According to DFT (r2SCAN), Ba2Na2O2S4U (space group #2) has a computed widest gap near the Fermi level of 1.431 eV and a computed gap between filled and empty levels of 1.431 eV.